Simulation summary

| Compound | Symmetry | System | Functional | Remark | Result |
|---|---|---|---|---|---|
| tetragonal ordered Hg₀.₅Cd₀.₅C₂N₂S₂ | I4̄, no. 82 | uniaxial strain ∥ [100]: +3% | PBEsol | - | energy relative to the unstrained cell 0.973 meV/atom; uniaxial stress, positive in tension 0.496 GPa |
| tetragonal MgLa₂SiO₆ | I4/m, no. 87 | (001) biaxial strain, ε = +2.4% | PBEsol+D3(BJ) | - | energy relative to the unstrained cell 14.74 meV/atom; mean in-plane stress, positive in tension 8.733 GPa |
| monoclinic K₂HOCl | P2₁/m, no. 11 | +2% [001] uniaxial strain, lateral dimensions fixed | PBEsol+D3 | - | energy relative to the unstrained cell 1.081 meV/atom; uniaxial stress, positive in tension 0.854 GPa |
| trigonal GaAl₅PAs₅ | P3m1, no. 156 | (0001) biaxial strain, ε = -2.4% | SCAN | - | energy relative to the unstrained cell 15.53 meV/atom; mean in-plane stress, positive in tension -4.754 GPa |
| cubic InN | - | +2% [110] uniaxial strain, lateral dimensions fixed | WC | - | energy relative to the unstrained cell 4.017 meV/atom; uniaxial stress, positive in tension 3.977 GPa |
| monoclinic ordered Cs₁.₅K₀.₅LiP | Pm, no. 6 | [001]–[010] shear strain: +2.25% | BEEF-vdW | - | energy relative to the unstrained cell 0.357 meV/atom; shear stress 0.138 GPa |
| hexagonal GaBNAs | P6̄m2, no. 187 | (0001) biaxial strain, ε = -3% | PET-OMAD-S+D3(BJ) (machine-learned potential) | doubtful: it relaxed to a cell whose proportions differ from the given one's by over 8% | energy relative to the unstrained cell 49.68 meV/atom; mean in-plane stress, positive in tension -19.05 GPa |
| orthorhombic ordered Mg₀.₇₅Zn₀.₂₅O | Pmm2, no. 25 | (001) biaxial strain, ε = -1.5% | r2SCAN | - | energy relative to the unstrained cell 3.299 meV/atom; mean in-plane stress, positive in tension -3.028 GPa |
| rock-salt NbC | - | (110) biaxial strain, ε = +2% | LDA | doubtful | energy relative to the unstrained cell 17.11 meV/atom |
| tetragonal Cs₂SeI₄ | I4/mmm, no. 139 | (001) biaxial strain, ε = -3% | r2SCAN | - | energy relative to the unstrained cell 4.292 meV/atom; mean in-plane stress, positive in tension -0.477 GPa |
| rhombohedral LaNiCuGa | R3m, no. 160 | uniaxial strain ∥ [11̄00]: -1.5% | MACE-MPA-0 (machine-learned potential) | - | energy relative to the unstrained cell 1.278 meV/atom; uniaxial stress, positive in tension -1.439 GPa |
| tetragonal Pd₄Ni | I4/mmm, no. 139 | uniaxial strain ∥ [110]: +2% | MEAM (force field) | - | energy relative to the unstrained cell 1.703 meV/atom; uniaxial stress, positive in tension 1.989 GPa |
| trigonal In₃GaAl₂N₆ | P3m1, no. 156 | (0001) biaxial strain, ε = -1.2% | PET-OMAD-S (machine-learned potential) | - | energy relative to the unstrained cell 3.677 meV/atom; mean in-plane stress, positive in tension -3.796 GPa |
| monoclinic BiSb₃STe₅ | Pm, no. 6 | uniaxial strain ∥ [001]: +1.2% | SevenNet-0+D3(BJ) (machine-learned potential) | - | energy relative to the unstrained cell 0.411 meV/atom; uniaxial stress, positive in tension 0.346 GPa |
| Mg2C | Fm-3m | +3% biaxial strain in the (001) plane, other dimensions held | vdW-DF-cx | - | energy relative to the unstrained cell 19.72 meV/atom; mean in-plane stress, positive in tension 7.010 GPa |
| orthorhombic Nb₅Cr | Cmmm, no. 65 | (010) biaxial strain, ε = -1.2% | SevenNet-l3i5 (machine-learned potential) | - | energy relative to the unstrained cell 2.699 meV/atom; mean in-plane stress, positive in tension -2.023 GPa |
| L10 AuCu | P4/mmm | -1.6% uniaxial strain along [001] | HSE06 | doubtful: the k-mesh, or the interpolation on it, may be too coarse | energy relative to the unstrained cell 1.538 meV/atom; uniaxial stress, positive in tension -1.239 GPa |
| monoclinic Ir₂CoNi | C2/m, no. 12 | uniaxial strain ∥ [100]: +1.5% | MACE-MPA-0 (machine-learned potential) | - | energy relative to the unstrained cell 3.562 meV/atom; uniaxial stress, positive in tension 5.779 GPa |
| monoclinic ZnSeF | C2, no. 5 | (001) biaxial strain, ε = +1.6% | r2SCAN | - | energy relative to the unstrained cell 1.926 meV/atom; mean in-plane stress, positive in tension 0.900 GPa |
| Pb2Ti3O8 | C2/m | +1.5% biaxial strain in the (010) plane | r2SCAN | - | energy relative to the unstrained cell 2.580 meV/atom; mean in-plane stress, positive in tension 1.956 GPa |
| rhombohedral Ba₄N₂HBr | R3̄m, no. 166 | (0001) biaxial strain, ε = -0.75% | PBEsol | - | energy relative to the unstrained cell 0.707 meV/atom; mean in-plane stress, positive in tension -0.596 GPa |
| trigonal Ag₃PO₄ | P3̄m1, no. 164 | uniaxial strain ∥ [112̄0]: +0.5% | r2SCAN+D4 | - | energy relative to the unstrained cell 0.076 meV/atom; uniaxial stress, positive in tension 0.354 GPa |
| B4 MgSe | - | (101̄0) biaxial strain, ε = -4.5% | r2SCAN | - | energy relative to the unstrained cell 23.55 meV/atom; mean in-plane stress, positive in tension -3.149 GPa |
| rock-salt SrO | - | uniaxial strain ∥ [111]: -2.4% | LDA | - | energy relative to the unstrained cell 4.255 meV/atom; uniaxial stress, positive in tension -3.264 GPa |
| GaAlB3N5 | R3m | -0.75% biaxial strain in the (0001) plane | SevenNet-l3i5 (machine-learned potential) | - | energy relative to the unstrained cell 1.780 meV/atom; mean in-plane stress, positive in tension -4.895 GPa |
| rhombohedral Sb₄Se₃ | R3̄m, no. 166 | uniaxial strain ∥ [11̄00]: +1% | rVV10 | - | energy relative to the unstrained cell 0.503 meV/atom; uniaxial stress, positive in tension 0.536 GPa |
| orthorhombic BaAl₂Se₂Te₂ | Cccm, no. 66 | uniaxial strain ∥ [100]: +1% | r2SCAN | - | energy relative to the unstrained cell 0.653 meV/atom; uniaxial stress, positive in tension 0.638 GPa |
| orthorhombic GaCl | Cmcm, no. 63 | uniaxial strain ∥ [001]: +0.8% | rVV10 | - | energy relative to the unstrained cell 0.201 meV/atom; uniaxial stress, positive in tension 0.330 GPa |
| monoclinic LiSn₂I₅ | C2, no. 5 | uniaxial strain ∥ [100]: +1% | mBEEF | doubtful: the cell may not be fully relaxed | energy relative to the unstrained cell -0.040 meV/atom |
| monoclinic In₄AlGaN₆ | Pm, no. 6 | +2% [100] uniaxial strain, lateral dimensions fixed | PBEsol | - | energy relative to the unstrained cell 4.438 meV/atom; uniaxial stress, positive in tension 5.089 GPa |
| tetragonal AlBAs₂ | P4̄m2, no. 115 | (001) biaxial strain, ε = -0.75% | PET-MAD-S 1.6 (machine-learned potential) | - | energy relative to the unstrained cell 1.136 meV/atom; mean in-plane stress, positive in tension -1.362 GPa |
| monoclinic ordered YInSe₂.₅S₀.₅ | Cm, no. 8 | uniaxial strain ∥ [001]: -3% | r2SCAN+D3(BJ) | - | energy relative to the unstrained cell 4.620 meV/atom; uniaxial stress, positive in tension -1.679 GPa |